Calculated properties

LDA+U gives a (010)-oriented surface of K2VCl3F in Immm, No. 71 (9.8 Å film) (remark: not the ground state; doubtful: it includes the strain energy of another functional's geometry) a surface energy of 0.41 J/m2.

r2SCAN+SOC gives a (010)-oriented surface of ScBiS2 (scandium bismuth sulfide) in C2/c, No. 15 (9.1 Å film) (remark: doubtful: it includes the strain energy of another functional's geometry) a surface energy of 0.63 J/m2.

r2SCAN+SOC gives a (110)-oriented surface of Sc8RuCu2 intermetallic in C2/m, No. 12 (4.5 Å film) a surface energy of 1.40 J/m2.

r²SCAN gives a (110)-oriented surface of Cs2InCrI6 (cesium indium chromium iodide) in Fm-3m, No. 225 (12.5 Å film) (remark: not the ground state) a surface energy of 0.15 J/m2.

HSE06 gives a (100)-oriented surface of NpPd2Ge2 (neptunium palladium germanide) in I4/mmm, No. 139 (8.2 Å film) (remark: doubtful: it includes the strain energy of another functional's geometry) a surface energy of 1.26 J/m2.

PBEsol gives a (100)-oriented surface of LaRhGa intermetallic in P4/nmm, No. 129 (8.6 Å film) a surface energy of 1.11 J/m2.

PBEsol predicts that a (110)-oriented surface of TiAu2Cu intermetallic in P4/mmm, No. 123 (8.4 Å film) has a surface energy of 1.52 J/m2.

r2SCAN+rVV10 gives a (100)-oriented surface of Al2BiSbO8 in Cmmm, No. 65 (9.6 Å film) (remark: doubtful: it includes the strain energy of another functional's geometry) a surface energy of 2.23 J/m2.

HSE03 predicts that the (100) surface of CoNi in Pnma (8.5 Å film) (remark: doubtful: it includes the strain energy of another functional's geometry) has a surface energy of 1.63 J/m2.

PET-OMAD-S (machine-learned potential) predicts that a (100)-oriented surface of ScTe2 (scandium telluride) in Immm, No. 71 (11.7 Å film) has a surface energy of 0.73 J/m2.

PBEsol predicts that a (110)-oriented surface of BaLa3 intermetallic in P4/mmm, No. 123 (10.5 Å film) has a surface energy of 0.67 J/m2.

PBEsol predicts that a (11-20)-oriented surface of TaAlN2 (tantalum aluminum nitride) in P3m1, No. 156 (7.8 Å film) has a surface energy of 1.37 J/m2.

MS-B86bl predicts that the (110) surface of SrZrO3 in C2/c (11.1 Å film) (remark: doubtful: it includes the strain energy of another functional's geometry) has a surface energy of 1.31 J/m2.

PBEsol predicts that a (11-20)-oriented surface of Ir2PdNi intermetallic in R-3m, No. 166 (4.0 Å film) has a surface energy of 2.80 J/m2.

r²SCAN gives a (001)-oriented surface of CoTi2Se4 (cobalt titanium selenide) in C2/m, No. 12 (10.7 Å film) (remark: doubtful) a surface energy of 1.16 J/m2.

PET-OMAD-S (machine-learned potential) predicts that a (11-20)-oriented surface of Al2WO6 (aluminum tungsten oxide) in P-31m, No. 162 (7.2 Å film) (remark: doubtful: the cell's symmetry or starting geometry may have kept it from a lower structure) has a surface energy of 1.49 J/m2.

vdW-DF2 predicts that a (11-20)-oriented surface of Si4CGe3 in P3m1, No. 156 (9.2 Å film) (remark: doubtful: it includes the strain energy of another functional's geometry) has a surface energy of 0.28 J/m2.

PET-MAD-S 1.6 (machine-learned potential) predicts that a (001)-oriented surface of Sc3Te4 (scandium telluride) in C2/m, No. 12 (12.6 Å film) has a surface energy of 0.96 J/m2.

MACE-MPA-0 (machine-learned potential) gives a (010)-oriented surface of ordered Cd0.5Zn0.5O in Cmc21, No. 36 (12.6 Å film) a surface energy of 0.90 J/m2.

r2SCAN+D3(BJ)-ATM+SOC predicts that the (010) surface of ZrPd2Si2 in Cmc21 (22.4 Å film) (remark: doubtful: it includes the strain energy of another functional's geometry) has a surface energy of 2.18 J/m2.

HISS gives a (100)-oriented surface of Au4In2SnSb (gold indium tin antimonide) in I4/mmm, No. 139 (5.6 Å film) (remark: doubtful: it includes the strain energy of another functional's geometry) a surface energy of 0.43 J/m2.

LDA gives a (001)-oriented surface of YNi2Zn intermetallic in Pmma, No. 51 (19.6 Å film) (remark: doubtful: it includes the strain energy of another functional's geometry) a surface energy of 1.13 J/m2.

PET-OMat-S (machine-learned potential) predicts that a (100)-oriented surface of Hg3STe2 in Imm2, No. 44 (4.5 Å film) has a surface energy of 0.07 J/m2.

PBEsol predicts that the (100) surface of BaIr2BAs in I4mm (6.0 Å film) has a surface energy of 1.47 J/m2.

HSE06 gives a (010)-oriented surface of Cs2AgCuO4 (cesium silver copper oxide) in Amm2, No. 38 (13.0 Å film) a surface energy of 0.17 J/m2.

PBEsol predicts that a (100)-oriented surface of Hf2CoSn intermetallic in P21/m, No. 11 (5.4 Å film) has a surface energy of 1.46 J/m2.

vdW-DF2 predicts that a (100)-oriented surface of Ni5O8 (nickel oxide) in C2/m, No. 12 (13.5 Å film) (remark: not the ground state; doubtful: it includes the strain energy of another functional's geometry) has a surface energy of 0.84 J/m2.

HSE06 predicts that a (010)-oriented surface of SrCuInSe3 (strontium copper indium selenide) in P21/m, No. 11 (10.1 Å film) has a surface energy of 0.41 J/m2.

r²SCAN gives a (11-20)-oriented surface of Ba5Sr2 intermetallic in R-3m, No. 166 (6.8 Å film) a surface energy of 0.33 J/m2.

r²SCAN predicts that a (100)-oriented surface of YCoSn intermetallic in Pnma, No. 62 (14.4 Å film) has a surface energy of 1.46 J/m2.

rev-vdW-DF2 predicts that a (001)-oriented surface of RhPt3In intermetallic in Cmcm, No. 63 (3.9 Å film) (remark: doubtful: it includes the strain energy of another functional's geometry) has a surface energy of 1.91 J/m2.

PBEsol predicts that a (100)-oriented surface of Ti2PtNi2 intermetallic in P4/mbm, No. 127 (6.7 Å film) has a surface energy of 2.53 J/m2.